Computed values

| compound | method | remark | energy of formation [eV per atom] |
|---|---|---|---|
| O3-LiMoO2 | GGA-PBE | doubtful: it includes the strain energy of another functional's geometry | -1.9 |